Computed values

Formula  System  Method  Remark  Result
monoclinic Ga₂O₃  Se_O, O sublattice position coordinated by 4 Ga atoms, mean separation 2.01 Å, total spin magnetization 1 μB (charge state +5), 0 μB (charge state +4)  HSE  it has rearranged away from the named sites; one charge is never the lowest (negative U); an unsure charge correction; such energies were too low in their lab check  vertical transition energy for radiative electron capture, initial charge state +5 2.18 eV
diamond cubic Si  Pt_Si–Al_Si center, net magnetization 0 μB (q = +1), 1 μB (q = 0)  HSE  such energies were too low in their lab check  vertical transition energy for radiative electron capture, initial charge state +1 0.66 eV; vertical optical ionization energy, electron to the conduction band, initial charge state 0 0.94 eV; vertical optical emission energy, defect to valence band, charge 0 before capture 0.20 eV; E_opt (vertical), hole photoionization to the valence band from charge +1 0.48 eV